According to HSE, the (11-20) surface of Ga4AlP3As2 in R3m (5.9 Å film) has a calculated bandgap of 1.01 eV.

According to r²SCAN, Ca$_{4}$S$_{3}$ (10-11) in R-3m (10.2 Å thick layer) has an average distance from each atom to its closest neighbor of 2.699 Å, a geometric slab thickness excluding atomic radii of 9.764 Å and a smallest interatomic separation of 2.565 Å.

As measured, Au (Fm-3m) has a mean surface energy of 1.39 J/m² (at the melting point). At the HSE03 level, hcp gold (11-20) in P6$_{3}$/mmc (7.1 Å thick layer) (remark: doubtful: it includes the strain energy of another functional's geometry) shows an E$_{surf}$ of 0.93 J/m^2.

At the PET-OMat-S (machine-learned potential) level, Ni$_{4}$CaSr$_{7}$ in P1 shows a shear modulus (VRH average) of 10.41 GPa, a Young's modulus (Voigt–Reuss–Hill average) of 25.35 GPa, a maximum phonon frequency at Γ (simulation cell) of 216.8 cm-1, an enthalpy of mixing ΔH$_{mix}$ from the C2/m end members Ca$_{2}$Ni and Sr$_{2}$Ni of 3.879 meV/atom, a Poisson's ratio from the Hill-averaged bulk and shear moduli of 0.218 and a polycrystalline P-wave velocity of 2.858 km s⁻¹.

According to HSE, a neutral P-on-As antisite (site 4 of 4) in In7PAs4Sb2 in P1 (28-atom cell, from the pure elements) (remark: doubtful: it includes the strain energy of another functional's geometry) has a defect formation enthalpy ΔH$_{f}$ of 0.13 eV.

At the r²SCAN level, WTi$_{2}$Si$_{2}$ in P4/mbm shows a lattice parameter a of 6.511 Å, a c-axis lattice parameter of 3.459 Å, a mass per unit volume of 7.604 g/cm3, an average distance from each atom to its closest neighbor of 2.466 Å and an avg. distance from Ti to its 6 NNs of 2.593 Å.

At the GGA-PBEsol level, Y2PTe in Cmcm shows a volume per atom of 25.0 Å^3/atom.

At the rVV10 level, substitutional bismuth on the sulfur site (site 1 of 2) in TaS$_{2}$ (tantalum disulphide) in R-3m (1/16 substitution) shows a ΔE$_{sub}$ of 2.47 eV.